Calculated properties

Within HSE06 hybrid DFT, HfO₂:(La,V) in the polar Pca2₁ phase, on 3.12% and 3.12% of cation sites respectively (fully relaxed (zero stress), one Hf₃₀LaVO₆₄ SQS realization, single ferroelectric domain, Voigt axes 1 ∥ long lattice vector and 3 ∥ P counted from fluorite) (remark: not checked against measurements) is found to have an elastic constant C11 of 274 GPa, an elastic constant C22 of 391 GPa, an elastic constant C33 of 381 GPa, an elastic constant C23 of 126 GPa, an elastic constant C13 of 74 GPa and an elastic constant C12 of 109 GPa.
Within DFT-LDA, Mg/W co-substituted wurtzite GaN with cation-site fractions of 12.5% Mg and 4.17% W (unstressed single-domain crystal, disorder represented by a single Ga₄₀Mg₆W₂N₄₈ quasirandom cell) (remark: not checked against measurements) is found to have an elastic constant C11 of 321 GPa, an elastic constant C12 of 131 GPa, an elastic constant C13 of 101 GPa, an elastic constant C33 of 327 GPa and an elastic constant C44 of 84 GPa.
Within r2SCAN+rVV10, wurtzite GaN with Be on 8.33% of the cation sites and Hf on 8.33% of the cation sites (stress-free, one quasi-random Ga40Be4Hf4N48 cell, single domain) (remark: not checked against measurements) is found to have an elastic constant C11 of 337 GPa, an elastic constant C12 of 134 GPa, an elastic constant C13 of 109 GPa, an elastic constant C33 of 350 GPa and an elastic constant C44 of 89 GPa.
Within DFT-LDA, HfO₂:(Ga,V) in the polar Pca2₁ phase, on 9.38% and 9.38% of cation sites respectively (fully relaxed (zero stress), one Hf₂₆Ga₃V₃O₆₄ SQS realization, single ferroelectric domain, Voigt axes 1 ∥ long lattice vector and 3 ∥ P counted from fluorite) (remark: not checked against measurements) is found to have an elastic constant C11 of 322 GPa, an elastic constant C22 of 376 GPa, an elastic constant C33 of 373 GPa, an elastic constant C23 of 134 GPa, an elastic constant C13 of 106 GPa and an elastic constant C12 of 141 GPa.
polar orthorhombic (Pca21) ZrO2 with Sc on 12.5% of the cation sites and W on 6.25% of the cation sites (stress-free, one quasi-random Zr26Sc4W2O64 cell, single domain, axis 1 the long one and 3 along the polarization as counted from fluorite) was studied in GGA-PBEsol (remark: not checked against measurements), where its elastic constant C11 equals 315 GPa, its elastic constant C22 equals 347 GPa, its elastic constant C33 equals 349 GPa, its elastic constant C23 equals 114 GPa, its elastic constant C13 equals 91 GPa and its elastic constant C12 equals 118 GPa.
Within r2SCAN+rVV10, Ho-doped polar orthorhombic ZrO₂ (Pca2₁) with Ho on 12.5% of cation sites and charge-compensating vacancies on 3.12% of O sites (fully relaxed (zero stress), one Zr₂₈Ho₄O₆₂ SQS realization, single ferroelectric domain, Voigt axes 1 ∥ long lattice vector and 3 ∥ P counted from fluorite) (remark: not checked against measurements; a more distorted form of the stress-free polar phase is lower) is found to have an elastic constant C11 of 342 GPa, an elastic constant C22 of 364 GPa, an elastic constant C33 of 375 GPa, an elastic constant C23 of 132 GPa, an elastic constant C13 of 119 GPa and an elastic constant C12 of 145 GPa.
Hf₀.₅Zr₀.₅O₂ (polar orthorhombic, No. 29) doped with La on 12.5% of cation sites and F on 6.25% of anion sites (fully relaxed (zero stress), one Hf₁₄Zr₁₄La₄O₆₀F₄ SQS realization, single ferroelectric domain, Voigt axes 1 ∥ long lattice vector and 3 ∥ P counted from fluorite) was studied in r2SCAN+rVV10 (remark: not checked against measurements), where its elastic constant C11 equals 317 GPa, its elastic constant C22 equals 353 GPa, its elastic constant C33 equals 362 GPa, its elastic constant C23 equals 136 GPa, its elastic constant C13 equals 113 GPa and its elastic constant C12 equals 131 GPa.
Within r2SCAN meta-GGA, wurtzite ZnO with Cd on 25% of the cation sites ((0001) film at 0% biaxial strain, one quasi-random Zn36Cd12O48 cell, single domain) (remark: not checked against measurements) is found to have an elastic constant C11 of 185 GPa, an elastic constant C12 of 121 GPa, an elastic constant C13 of 108 GPa, an elastic constant C33 of 184 GPa and an elastic constant C44 of 32 GPa.
Within r2SCAN meta-GGA, wz-ZnO with Y and compensating vacancies on 12.5% and 6.25% of the cation lattice sites, respectively (unstressed single-domain crystal, disorder represented by a single Zn₃₉Y₆O₄₈ quasirandom cell) (remark: not checked against measurements) is found to have an elastic constant C11 of 160 GPa, an elastic constant C12 of 97 GPa, an elastic constant C13 of 85 GPa, an elastic constant C33 of 181 GPa and an elastic constant C44 of 32 GPa.
ZrO₂:(Si,Sn) in the polar Pca2₁ phase, on 3.12% and 3.12% of cation sites respectively (fully relaxed (zero stress), one Zr₃₀SiSnO₆₄ SQS realization, single ferroelectric domain, Voigt axes 1 ∥ long lattice vector and 3 ∥ P counted from fluorite) was studied in GGA-PBEsol (remark: not checked against measurements), where its elastic constant C11 equals 299 GPa, its elastic constant C22 equals 347 GPa, its elastic constant C33 equals 355 GPa, its elastic constant C23 equals 118 GPa, its elastic constant C13 equals 89 GPa and its elastic constant C12 equals 111 GPa.